Simulation summary

A15 V3Ir, Ir-site Pt (Pt(Ir)), 1/8 substitution by r²SCAN+SOC → DOS near E_F (about ±0.4 eV) 0.766 states/eV per atom